DFT results

formula; symmetry; method; optical reflectivity at a wavelength of 589 nm [%]; refractive index n (λ = 589 nm); extinction coefficient κ (λ = 589 nm); refractive index n (λ = 193 nm); extinction coefficient κ (λ = 193 nm)
Nb5 Pd1; P4/mmm, tetragonal; WC; 65.05; 2.898; 4.239; 0.814; 2.647